Task: estimate the PBEsol result for a Va_{Si}^× center in neptunium disilicide (#15) (24-atom cell).
Answer: average DOS within approximately ±0.4 eV of the Fermi level 2.005 states/eV per atom, total spin moment ms of the cell 0.045 μ_B and largest single-site spin moment (m_max) 3.269 μ_B

Task: estimate the PBEsol result for a neutral Mg-on-Y antisite in Mg5Y (R32) (24-atom cell).
Answer: average DOS within approximately ±0.4 eV of the Fermi level 0.600 states/eV per atom

Task: estimate the r²SCAN result for AlHf2N (#166).
Answer: average DOS within approximately ±0.4 eV of the Fermi level 0.335 states/eV per atom

Q: What does r²SCAN+rVV10 give for a Ru_{Pt} center in CuAu-type PtNi (1 in 16)?
A: The average DOS within approximately ±0.4 eV of the Fermi level is 0.983 states/eV per atom, the spin polarization near the Fermi level is -54.33 %, the total spin moment ms of the cell is 22.5 μ_B and the largest single-site spin moment (m_max) is 1.810 μ_B.

Q: What does HSE06 give for a Zn_{Ga} center in niobium gallium carbide MAX phase (1 in 8)?
A: The average DOS within approximately ±0.4 eV of the Fermi level is 0.321 states/eV per atom.

Task: estimate the HSE06 result for a Va_{Zn}^× center (next to 1 Ca, 4 Ir and 5 Zn) in Zn8Ir4Ca (#139) (26-atom cell).
Answer: average DOS within approximately ±0.4 eV of the Fermi level 0.287 states/eV per atom

Q: What does r²SCAN give for a Va_{Si}^× center in Pd7YSi2 (#139) (30-atom cell)?
A: The average DOS within approximately ±0.4 eV of the Fermi level is 0.276 states/eV per atom.

Task: estimate the PBEsol result for a Mg_{Ti} center in CuMoTiZr (#216) (1 in 8).
Answer: average DOS within approximately ±0.4 eV of the Fermi level 0.728 states/eV per atom

Q: What does r²SCAN give for a C_{B} center in ordered Sr0.5Ca0.5Pt4B (#191) (25% C)?
A: The average DOS within approximately ±0.4 eV of the Fermi level is 0.456 states/eV per atom.

Q: What does vdW-DF-cx give for a Ni_{W}^× center in NiRuMoW (#47) (32-atom cell)?
A: The average DOS within approximately ±0.4 eV of the Fermi level is 0.744 states/eV per atom.

Q: What does MS0 give for Ga3AgAu4La2 (#21)?
A: The average DOS within approximately ±0.4 eV of the Fermi level is 0.545 states/eV per atom.

Task: estimate the PBEsol result for an Al_{Zn} center in Zn3Cu2Sc3 (#189) (1 in 9).
Answer: average DOS within approximately ±0.4 eV of the Fermi level 0.785 states/eV per atom

Task: estimate the r²SCAN+rVV10 result for a Va_{Cr}^× center in MnCr3Hf2 (#166) (24-atom cell).
Answer: average DOS within approximately ±0.4 eV of the Fermi level 0.859 states/eV per atom

Task: estimate the r²SCAN+D3(BJ) result for Ag substituting for Mg in MgAlB4 (P6/mmm) (1 in 4).
Answer: average DOS within approximately ±0.4 eV of the Fermi level 0.128 states/eV per atom

Q: What does optB88-vdW give for W5Nb2Ta2 (#71)?
A: The average DOS within approximately ±0.4 eV of the Fermi level is 0.643 states/eV per atom.

Task: estimate the r²SCAN-L result for Sn8PtPd3 (#221) (remark: doubtful).
Answer: average DOS within approximately ±0.4 eV of the Fermi level 0.407 states/eV per atom

Q: What does LDA give for Si5C (#187)?
A: The average DOS within approximately ±0.4 eV of the Fermi level is 0.148 states/eV per atom.

Q: What does r²SCAN+SOC give for a Sn_{In} center (site 4 of 6) in In6Ag2Au5Sb2 (#1) (1 in 12)?
A: The average DOS within approximately ±0.4 eV of the Fermi level is 0.311 states/eV per atom.

Task: estimate the vdW-DF-cx result for a neutral Si vacancy in ScZrSi (P4/nmm) (24-atom cell).
Answer: average DOS within approximately ±0.4 eV of the Fermi level 0.904 states/eV per atom

Q: What does HISS give for a Va_{Sc}^× center in Al3RhSc2YSi2 (#38) (36-atom cell)?
A: The average DOS within approximately ±0.4 eV of the Fermi level is 0.181 states/eV per atom.

Task: estimate the r²SCAN+rVV10 result for Ag substituting for Fe in FeSi (Pm-3m) (3.7% Ag) (remark: doubtful).
Answer: average DOS within approximately ±0.4 eV of the Fermi level 0.449 states/eV per atom

Q: What does SOGGA11 give for Ag7Pt5 (#6)?
A: The average DOS within approximately ±0.4 eV of the Fermi level is 0.479 states/eV per atom.

Task: estimate the r²SCAN result for a Sc_{Sr} center in cubic perovskite strontium ferrate(IV) (#221) (1 in 7).
Answer: average DOS within approximately ±0.4 eV of the Fermi level 0.191 states/eV per atom, spin polarization near the Fermi level 2.04 %, total spin moment ms of the cell 28.02 μ_B and largest single-site spin moment (m_max) 3.409 μ_B

Task: estimate the HISS result for an As_{P} center in Rh4SiP (#166) (1 in 4).
Answer: average DOS within approximately ±0.4 eV of the Fermi level 0.329 states/eV per atom

Q: What does r²SCAN+D3(BJ) give for an As_{Sb} center in Sn2LaSb (#123) (1 in 8)?
A: The average DOS within approximately ±0.4 eV of the Fermi level is 0.548 states/eV per atom.

Q: What does MS-PBEl give for an Al_{i}^× center in Al5Ag3 (#10) (32-atom cell)?
A: The average DOS within approximately ±0.4 eV of the Fermi level is 0.286 states/eV per atom.

Task: estimate the r²SCAN result for iridium(IV) oxide (#136).
Answer: average DOS within approximately ±0.4 eV of the Fermi level 0.464 states/eV per atom, G_VRH 107.6 GPa, VRH-averaged elastic modulus E 288.3 GPa, C11 338.5 GPa, C12 281.3 GPa and C13 211.8 GPa

Q: What does PBEsol give for CuBa2O2F2 (#139)?
A: The average DOS within approximately ±0.4 eV of the Fermi level is 0.117 states/eV per atom.

Task: estimate the LDA result for an Ag_{Ir} center (site 2 of 3) in PtIr5W2 (#38) (1 in 20).
Answer: average DOS within approximately ±0.4 eV of the Fermi level 0.698 states/eV per atom

Q: What does r²SCAN give for a Cd_{Au} center in Au2Y (#139) (1 in 18)?
A: The average DOS within approximately ±0.4 eV of the Fermi level is 0.352 states/eV per atom.

Q: What does rev-vdW-DF2 give for Cd substituting for Ta (4-fold site) in Ta5Si3 (Fmmm) (1 in 20)?
A: The average DOS within approximately ±0.4 eV of the Fermi level is 0.387 states/eV per atom.

Q: What does LDA give for a Va_{Hf}^× center in HfGe (#225) (32-atom cell)?
A: The average DOS within approximately ±0.4 eV of the Fermi level is 0.327 states/eV per atom.